compound & symmetry & functional & remark & total magnetic moment per atom [μ_B/atom] \\
\hline
CeIr & Cmcm & r2SCAN+rVV10 & - & 0.00 \\
RhTaO$_{4}$ & I4$_{1}$md & r2SCAN+rVV10 & - & 0.00 \\
NiCuSb$_{2}$ & Pnnm & r2SCAN & - & 0.00 \\
Zr$_{3}$Mn$_{3}$AlAs$_{2}$ & P$\bar{6}$2m & r2SCAN & - & 0.91 \\
cubic cesium lead fluoride & - & r2SCAN & - & 0.00 \\
Ba$_{3}$Lu$_{2}$O$_{5}$Se & P4/mmm & r2SCAN & - & 0.00 \\
Mn$_{2}$Cu$_{3}$Si & P6$_{3}$/mmc & r2SCAN & - & 0.00 \\
AcCuSe2 & Cmc21 & r2SCAN & - & 0.00 \\
Er$_{3}$Pt$_{2}$ & I4/mcm & r2SCAN & 4f moments left out & 0.00 \\
LuOF & F-43m & r2SCAN & - & 0.00 \\
AuOF & C2/c & r2SCAN+D4 & - & 0.00 \\
MoAlSi & P3212 & r2SCAN & - & 0.00 \\
Lu2Os2I & P-6m2 & r2SCAN & - & 0.00 \\
KLa2Th2Ni4 & Immm & r2SCAN+rVV10 & - & 0.00 \\
L21 Ni$_{2}$TaGa & - & r2SCAN & - & 0.00 \\
ThSbTe & P4/nmm & r2SCAN+rVV10 & - & 0.00 \\
ThNi & Cmcm & PBE & - & 0.00 \\
CsCl-type RhIn & Pm-3m & r2SCAN+rVV10 & - & 0.00 \\
K$_{4}$Na$_{5}$Lu$_{9}$O$_{18}$ & C2/m & r2SCAN & - & 0.00 \\
InAs$_{4}$O$_{6}$I & P6/mmm & r2SCAN+rVV10 & - & 0.00 \\
BaPd2P2 & P4/mmm & r2SCAN & - & 0.00 \\
MgSnI$_{4}$ & P3m1 & r2SCAN+rVV10 & - & 0.00 \\
Nd2Te5 & Cmcm & r2SCAN+rVV10 & 4f moments left out & 0.00 \\
Zn4SiTe6 & C222 & r2SCAN+rVV10 & - & 0.00 \\